Computed values

[r2SCAN+U] Ni2(PO4)F in C2/m: net magnetic moment = 0.00 μB per atom
[r2SCAN] CdMn3Te4 in I-42m: net magnetic moment = 0.00 μB per atom
[r2SCAN+rVV10] YPoCl in Cmcm: formation energy = -1.91 eV per atom
[r2SCAN+U] NiFe2TcO6 in R32: net magnetic moment = 0.20 μB per atom
[HSE06] MgC2O4 in P2_1/c: computed least direct gap = 5.45 eV, density = 2.57 g/cm³, energy above competing phases = 94 meV/atom
[r2SCAN] Fe2VO5 in P-1: largest atomic moment = 3.63 μB, magnetisation = 0.00 T, lead of parallel spins over the best other order = -98 meV per magnetic atom
[r2SCAN+rVV10] WOCl2 in C2/m: computed band gap = 0.00 eV
[r2SCAN] La2NiOsI in P-6m2: bulk modulus = 59 GPa
[HSE06] Cs2TlInF6 in C2/m: computed band gap = 5.48 eV
[r2SCAN] CsFeCrO4 in P6_3: splitting of the conduction edge between the spins = 1.93 eV
[r2SCAN+U] RbK2CrF6 in Fm-3m: net magnetic moment = 0.30 μB per atom
[r2SCAN] LuPt6AgB2 in P6/mmm: density = 16.40 g/cm³, cohesive energy = 6.00 eV/atom, states at Fermi level = 0.21 per eV per atom
[r2SCAN] CsKFe4O7 in P63mc: net magnetic moment = 0.00 μB per atom
[r2SCAN] garnet-type Na3Sc2V3O12: net magnetic moment = 0.00 μB per atom
[r2SCAN] ScRh3Tl2 in P-3m1: volume = 17.1 Å³ per atom
[r2SCAN+U+rVV10] NaVF3 in R-3c: volume = 12.3 Å³ per atom
[r2SCANh] Li7N2Cl in R-3m: net magnetic moment = 0.00 μB per atom
[r2SCAN] ScMg2Cu in P4/nmm: volume = 19.1 Å³ per atom
[the Bethe-Salpeter equation (on r2SCAN's bands)] LiLuW2O8 in P2/c: binding energy of the lowest singlet exciton by the Bethe-Salpeter equation = 1.221 eV, height of the first bright exciton above the lowest singlet = 0.000 meV, separation of the lowest singlet from the first that isn't dark = 0.000 meV, total oscillator strength of the first bright exciton = 0.12 per nm³, best-polarised oscillator strength of the first bright exciton = 0.4 per nm³, height of the lowest singlet exciton above the lowest triplet = 344.7 meV
[r2SCAN] CaLaNi10 in Immm: net magnetic moment = 0.35 μB per atom
[PBE] ZrAsH in P63/mmc: computed band gap = 0.00 eV
[HSE06] LuAc2ScO6 in P2_1/m: net magnetic moment = 0.00 μB per atom
[r2SCAN+U] ZnMnO2 in P3m1: largest atomic moment = 3.98 μB, magnetisation = 0.00 T, lead of parallel spins over the best other order = -110.7 meV per magnetic atom
[r2SCAN] KCr3S5 in C2/m (remark: the magnetic order is undecided): net magnetic moment = 0.67 μB per atom